Computed values

[r²SCAN] Pb2CdS3 in I4/mmm: heat of formation = -0.68 eV/atom
[GGA-PBEsol] potassium monoxide in R-3m: heat of formation = -1.01 eV/atom [expt.: K2O (anti-fluorite, Fm-3m): formation enthalpy -86.4 kcal/mol (298 K)]
[GAM] Ag2AuCu5 in Imma (remark: doubtful: it includes the strain energy of another functional's geometry): heat of formation = 0.10 eV/atom
[PET-OMat-S (machine-learned potential)] Co8NiAg in P3m1: heat of formation = 0.11 eV/atom
[MS1] ScZr2NbC4 in P-1 (remark: doubtful: it includes the strain energy of another functional's geometry): heat of formation = -0.75 eV/atom
[PET-OMat-S (machine-learned potential)] ScRh4In3 in Pmmm: heat of formation = -0.61 eV/atom
[optPBE-vdW] RhNiSi3Ge in Pm (remark: doubtful: it includes the strain energy of another functional's geometry): heat of formation = -0.25 eV/atom
[HSE] Ba2SbSnAs in P21/m (remark: doubtful: it includes the strain energy of another functional's geometry): heat of formation = -0.95 eV/atom
[mBEEF] Ru2Co8In5Ga in I4/mmm (remark: doubtful: it includes the strain energy of another functional's geometry): heat of formation = 0.05 eV/atom
[RPA@r²SCAN] BeAl2SiN4 in I-42m: heat of formation = -1.43 eV/atom
[HSE] Sc2Rh4ZnAl in P4/mmm: heat of formation = -1.19 eV/atom
[HSE] YB2C in Pmma (remark: doubtful: it includes the strain energy of another functional's geometry): heat of formation = -0.49 eV/atom